Simulation summary

compound  space group  system  theory  remark  result
O vacancy with 2 N in place of 2 O beside it near the interface of orthorhombic Hf0.5Zr0.5O2(100) on amorphous SiO2  -  0.3 Å deep in the o-phase Hf$_{0.5}$Zr$_{0.5}$O$_2$, relative to interface 1  HISS  one site in one model; a metastable level in HSE06; the defect moves or rebonds away from this site; includes a wider rearrangement of the stack; the same calculation in HSE06 missed its lab check  trap level E$_t$(+2/+1) referenced to E$_V$ of orthorhombic Hf$_{0.5}$Zr$_{0.5}$O$_2$ 2.32 eV; trap level E$_t$(+1/0) referenced to E$_V$ of orthorhombic Hf$_{0.5}$Zr$_{0.5}$O$_2$ 2.36 eV
H-containing amorphous SiBCN (8 at.% H, simulated as Si$_{28}$B$_{24}$N$_{54}$C$_8$H$_{10}$)  -  reaction Si-N + CH3OH → Si-OCH3 + H-N of one molecule with one Si-N bond, at one 1.84 Å bond picked for a low transition state and for a low product, with the attacked Si bonded to 4 N, and the leaving N to 3 Si at angles of 108° and 129° to the bond, with the molecule beside it, before it reacts  r2SCAN+rVV10  the glass is a bond-switching model  net charge on the attacked Si by Bader partitioning 3.09 e; net atomic charge of the leaving N from Bader analysis -2.27 e; Bader charge q of the O from the incoming molecule -1.27 e; net Bader charge on the transferring H 0.64 e
Ga$_2$O$_3$ with an amorphous structure  -  Ga atom (with a share of the trapped electrons; neighbours O at 1.83, 1.92 and 1.96 Å; nearest metal Ga at 2.51 Å; 1.61 Å from the defect) at an O vacancy (charge 0; the missing O was bonded to 3 Ga; nearest metals Ga at 1.6 Å, Ga at 1.6 Å, Ga at 2.7 Å, Ga at 3.1 Å and Ga at 3.6 Å)  DFT (r2SCAN)  such values missed their lab check; a learned potential made the glass  quadrupole interaction constant C_Q of the ⁷¹Ga nucleus -27.8 MHz; electric field gradient asymmetry parameter 0.42
monolayer of MoS2, then modified (S replaced by 2 O: 2.9 per nm²)  -  recoil ejection of SO from the surface, kick along the outward normal to the group SO as a whole, which has 2 S-O bonds to the surface and whose S lies 0.87 Å below the highest atom, 1.40 nm² cell at 0 K  r2SCAN+rVV10 on r2SCAN geometries  not checked against measurements  unrelaxed removal energy of neutral SO (all atoms fixed) 3.75 eV
bare, unpassivated (001) surface of the C54 polymorph of TiSi$_2$  -  C atom (in C9H17N2Zr; bonded to 3 H and N; one of 4 alike) of reacted ZrCp(NMe2)3 (split into C9H17N2Zr (on Si and Ti) and C2H6N (on Ti)), adsorbate coverage of 0.64 per nm²  RPBE ΔSCF on r2SCAN+rVV10 geometries  its lab check passed, but had no case like this; the thin slab distorts; the surface is metastable, as it has a lower form; other products may be lower  C 1s BE (vs. E$_F$, one-point calibration to experiment) 285.48 eV
zinc-blende indium phosphide  F$\bar{4}$3m  defect pair of In-site Mg and a H interstitial, ground-state configuration in each charge state  hybrid DFT (HSE06)  -  change in defect formation energy at -1.5% volumetric strain under hydrostatic deformation, charge state 0 57 meV; change in defect formation energy at +1.5% volumetric strain under hydrostatic deformation, charge state 0 -57 meV; E$_f$(ε) − E$_f$(0) for charge state q = 0, biaxial strain ε = +2% in the (001) plane, most favorable orientation -89 meV; change in defect formation energy at -1% strain under uniaxial stress along [110] for charge state 0, most favorable orientation 14 meV; change in defect formation energy at +1% strain under uniaxial stress along [110] for charge state 0, most favorable orientation -25 meV
bare Cu$_2$O(111) surface  -  C atom (in C4H10Al; bonded to 2 H, C and Al; one of 2 alike) of reacted AlEt3 (split into C4H10Al (on Cu and O) and C2H5O (with O from the slab, with no bond to the surface)), adsorbate coverage of 0.81 per nm²  r2SCAN ΔSCF on r2SCAN+rVV10 geometries  not checked against measurements; another termination may be more stable; the surface is metastable, as it has a lower form; other products may be lower  binding-energy shift ΔE$_B$ of the C 1s level relative to C with 2 H, C and Al as neighbors in gaseous Et3Al -0.31 eV; initial-state C 1s CLS referenced to C bonded to 2 H, C and Al in AlEt3 vapor 1.08 eV; final-state part of the C 1s CLS vs. C bonded to 2 H, C and Al in gas-phase triethylaluminum -1.39 eV
Si adatom on single-layer 1T-HfSe$_2$  -  -  DFT-PBEsol  not checked against measurements  E$_{ads}$ (vs. isolated atom, negative = bound) -3.211 eV
osmium  P6$_3$/mmc  freestanding 1.08-nm-thick (0001)-oriented thin film, 5-atomic-layer slab, ordered Cl adsorption on the top side at a coverage of 7.7 × 10¹⁴ atoms/cm²  RPBE on rescaled r2SCAN geometries  -  Fermi-level DOS normalized per conductor atom 1.10 states/(eV atom)
near-interface H interstitial in the o-Hf$_{0.5}$Zr$_{0.5}$O$_2$(100)/a-Al$_2$O$_3$ stack  -  host a-Al$_2$O$_3$, depth from interface 1: 1.4 Å, bonded neighbors: 1 O at q = +1, 1 Hf and 1 Zr at q = -1  hybrid DFT (HSE06)  one site in one model; its depth differs with its charge; this method missed its lab check  trap level E$_t$(+1/-1) referenced to E$_V$ of orthorhombic Hf$_{0.5}$Zr$_{0.5}$O$_2$ 4.30 eV; ε(+1/-1) below the CBM of orthorhombic Hf$_{0.5}$Zr$_{0.5}$O$_2$ 1.27 eV; defect level (+1/-1) above E$_V$ of a-Al$_2$O$_3$ 3.91 eV; separation between the amorphous Al$_2$O$_3$ conduction-band edge and the +1/-1 trap level, E$_C$ − E$_t$ 1.52 eV
In$_2$O$_3$ with an amorphous structure  -  O atom (bonded to 4 In at 2.16 to 2.36 Å), no defects, quench #6  r2SCAN with semicore states  such values missed their lab check; a learned potential made the glass  electric quadrupole coupling constant C_Q of the O-17 nucleus -2.76 MHz
indium gallium oxide (amorphous, 2 In per 1 Ga)  -  In atom (neighbours O at 2.06, 2.25, 2.27, 2.43 and 2.48 Å; H at 2.16 Å; nearest metal Ga at 2.99 Å; 1.9 Å from the defect) with the most spin in its sphere at an O vacancy with one H 2.7 Å away (charge 0; as H on metal; the missing O was bonded to 2 In and 2 Ga; the metals nearest to the vacant site are In at 1.9 Å, Ga at 2.1 Å, In at 2.2 Å, Ga at 2.5 Å and Ga at 3.6 Å)  DFT (r2SCAN)  a learned potential made the glass; this form is never the stable one in HSE06  s-projected atomic spin population (PAW sphere) 0.100 electrons; p contribution to the atom's net spin in its projector augmented-wave (PAW) sphere 0.060 electrons; atomic d spin population ρ$_d$ within the PAW radius 0.006 electrons
reaction Ru(acac)2(CO)2* → Ru(CH3C(O)CC(CH3)O)(acac)(CO)2* + H* on Al-terminated RuAl(100) precovered with 11.2 H per nm²  -  1.61 nm² cell, acac: acetylacetonate  optB88-vdW//rev-vdW-DF2  the same calculation in rev-vdW-DF2 missed its lab check on clean surfaces' barriers; the barrier may be far too high, as the path may not begin at the reactant's lowest pose  activation energy from the adsorbed reactant 2.16 eV; difference in gas-referenced transition-state energy between the covered and clean surfaces (covered − clean) 0.06 eV
formation of SiH$_3$SiHSiH$_3$* and H* from Si$_3$H$_8$* on the Co/Si-terminated CoSi(100) slab with Cl preadsorbed at an areal density of 8.5 nm⁻²  -  A = 1.17 nm²  harmonic transition-state theory on r2SCAN+rVV10//rev-vdW-DF2  the same calculation in rev-vdW-DF2 missed its lab check on clean surfaces' barriers; the surface itself rearranges; it may split as it lands; the layer rearranges into a higher form than its reference, and a lower one may exist; the barrier may be too low, as DFT didn't follow the whole path; the slab's lower magnetic state isn't used  log10 k$_f$(200 °C) in s⁻¹ -2.7; log10 k$_f$(300 °C) in s⁻¹ -0.5; log10 k$_f$(400 °C) in s⁻¹ 1.2
wurtzite GaN  P63mc  Sc on Ga's site next to interstitial F, net spin 0 μB at charge +1 and 1 μB at charge 0  hybrid DFT (HSE06)  the same atoms are lower as another defect; one charge is never the lowest (negative U); one vibration describes it poorly; from an extrapolated curve; such values missed their lab check  Huang–Rhys factor in charge state +1, starting from the geometry of charge state 0 56; Huang–Rhys factor in charge state 0, starting from the geometry of charge state +1 110
interstitial H in amorphous In-Ga-Zn oxide (In:Ga:Zn = 3:1:2)  -  168-atom sample no. 7  HSE06 (relaxed in HSE06) + transition-state theory with r2SCAN prefactors  a learned potential made the glass; the activation energy is too high, to judge by measurements  log10(D [cm²/s]) (q = +1, T = 100 °C) -18.2; log10(D [cm²/s]) (q = +1, T = 200 °C) -14.5; log10(D [cm²/s]) (q = +1, T = 300 °C) -12.1; log10(D [cm²/s]) (q = +1, T = 400 °C) -10.4